First-principles data

* gas-phase dissociative ionization e⁻ + La(iPrCp)2 → La(iPrCp) + iPrCp⁺ (rearranged) + 2 e⁻: r2SCAN-D4//ωB97X-D3(BJ) (remark: not checked against measurements; a ground state's spin is unsure) reaction threshold energy from thermochemistry at 0 K 11.06 eV
* the gas-phase dissociative ionization e⁻ + NHMe → CH2=NH + H⁺ + 2 e⁻, parent molecule: methylaminyl radical: B2GP-PLYP-D3(BJ)//ωB97X-D3(BJ) (remark: not checked against measurements) reaction threshold energy from thermochemistry at 0 K 14.87 eV
* the gas-phase dissociative electron attachment e⁻ + ZrCl(OH)3 → Zr(OH)3 + Cl⁻: ωB97M-V//ωB97X-D3(BJ) (remark: not checked against measurements) reaction threshold energy from thermochemistry at 0 K 1.57 eV
* dissociative electron attachment to gas-phase Ca(allyl) yielding allyl⁻ and Ca: ωB97M-V//ωB97X-D3(BJ) (remark: not checked against measurements) reaction threshold energy from thermochemistry at 0 K 0.93 eV
* the gas-phase dissociative electron attachment e⁻ + Ga(NHMe)3 → Ga(NHMe)2 + NHMe⁻: PBE0-D3(BJ)//ωB97X-D3(BJ) (remark: not checked against measurements) reaction threshold energy from thermochemistry at 0 K 3.06 eV
* dissociative (e,2e) reaction of gas-phase MoO2(NH2) leading to neutral MoO(NH2) and the O⁺ ion: ωB97M-V//ωB97X-D3(BJ) (remark: not checked against measurements) reaction threshold energy from thermochemistry at 0 K 20.22 eV
* dissociative (e,2e) reaction of gas-phase SiH3O leading to neutral Si(O)H2 and the H⁺ ion, parent molecule: siloxy radical: PBE0-D3(BJ)//ωB97X-D3(BJ) (remark: not checked against measurements) reaction threshold energy from thermochemistry at 0 K 15.00 eV
* the gas-phase ion-pair formation e⁻ + P(tBu)Cl2 → P(tBu)Cl⁺ + Cl⁻ + e⁻: B2GP-PLYP-D3(BJ)//ωB97X-D3(BJ) (remark: not checked against measurements) reaction threshold energy from thermochemistry at 0 K 7.71 eV
* gas-phase ion-pair formation e⁻ + Si(CH2SiMe3)F3 → SiF3⁻ + CH2SiMe3⁺ (rearranged) + e⁻: ωB97M-V//ωB97X-D3(BJ) (remark: not checked against measurements) reaction threshold energy from thermochemistry at 0 K 8.30 eV
* gas-phase DEA reaction SiHClI2 + e⁻ → SiHClI + I⁻: r2SCAN-D4//ωB97X-D3(BJ) (remark: not checked against measurements) reaction threshold energy from thermochemistry at 0 K -0.07 eV
* gas-phase dissociative ionization e⁻ + Mg(NMe2)(OH) → Mg(OH)⁺ + NMe2 + 2 e⁻: PBE0-D3(BJ)//ωB97X-D3(BJ) (remark: not checked against measurements) reaction threshold energy from thermochemistry at 0 K 10.18 eV
* dissociative (e,2e) ionization of gas-phase Ni(CO)3(OH2) to CO⁺ and neutral Ni(CO)2(OH2): ωB97M-V//ωB97X-D3(BJ) (remark: not checked against measurements) reaction threshold energy from thermochemistry at 0 K 15.18 eV
* the gas-phase dissociative electron attachment e⁻ + ZrF3Cl → ZrF2Cl⁻ + F: CCSD(T)//ωB97X-D3(BJ) (remark: not checked against measurements) reaction threshold energy from thermochemistry at 0 K 5.42 eV
* gas-phase dissociative ionization e⁻ + Hnacnac → nacnac + H⁺ + 2 e⁻, parent molecule: N,N'-dimethyl-2,4-pentanediimine (enamine), nacnac: the neutral radical of the N,N'-dimethyl-2,4-pentanediiminato ligand: r2SCAN-D4//ωB97X-D3(BJ) reaction threshold energy from thermochemistry at 0 K 17.34 eV
* gas-phase DEA reaction YOF + e⁻ → YF + O⁻: CCSD(T)//ωB97X-D3(BJ) (remark: not checked against measurements) reaction threshold energy from thermochemistry at 0 K 4.64 eV
* gas-phase electron-impact dissociative ionization FeS + e⁻ → S⁺ + Fe + 2e⁻: CCSD(T)//ωB97X-D3(BJ) (remark: not checked against measurements) reaction threshold energy from thermochemistry at 0 K 13.30 eV